Computed values

At the r²SCAN level, lanthanum gallium germanate in #143 shows a computed band gap E<sub>g</sub> of 4.15 eV.
According to HSEsol, CuAu-ordered InAlAs2 in P-4m2 has a mean atomic volume of 24.9 Å³ per atom.